First-principles data

| compound | space group | system | functional | result |
|---|---|---|---|---|
| Pb2(NO3)F3 | Cm, #8 | - | DFT-HSE06 | calculated min. direct gap 4.46 eV |
| Rb3Au3Sb2 | R-3m, #166 | temperature: 600, carriers: holes, doping: 19 | AMSET in r2SCAN with spin-orbit coupling | AMSET thermopower at 600 K for 10¹⁹ cm⁻³ hole doping 491 uV/K |